First-principles data

cubic RuNi7 (space group Fm-3m) was studied in GGA-PBEsol (remark: doubtful), where its density of states within about 0.2 eV of the Fermi level equals 1.785 states/eV per atom.